We ran PET-MAD-S 1.6 (machine-learned potential) on Au5Cd (P-62m) and found that its volume is 18.2 Å³ per atom.

We ran mBEEF on YHfZr₂ intermetallic (P4/mmm) and found that its volume is 24.3 Å³ per atom.

We ran GFN1-xTB (tight binding) on TiSi₃C₄ (P3m1) (ε = +2.4% along [0001], all other strain components zero) and found that its energy relative to the unstrained cell is 6.604 meV/atom and its uniaxial stress, positive in tension is 7.679 GPa.

When TiNiCuAl intermetallic (F4̄3m) (+1% biaxial (001) strain at constant perpendicular cell length) is calculated with PBEsol (remark: without LO-TO splitting), the highest zone-center phonon frequency is 306 cm⁻¹.